Calculated properties

r²SCAN+rVV10 predicts that WTa2Te [#129] has a cell volume per atom of 20.0 Å^3/atom.

r2SCAN gives Al6TlZr6C9Sb2 [#164] a cell volume per atom of 14.7 Å^3/atom.

r2SCAN gives Gd5Si3O12N [#176] a cell volume per atom of 12.8 Å^3/atom.

r2SCAN gives Ir2Ga2Ge [Pbcn] a cell volume per atom of 15.4 Å^3/atom.